DFT results

Calculations on Zn4CdS4Te (010) (R3m) (6.0 Å thin film) with MACE-MPA-0 (machine-learned potential) yield a surface energy σ of 0.29 J/m^2. Calculations on the (100) surface of Si5C2Ge3 (Imm2) (5.2 Å film) with GGA-PBEsol yield a surface energy σ of 1.12 J/m^2.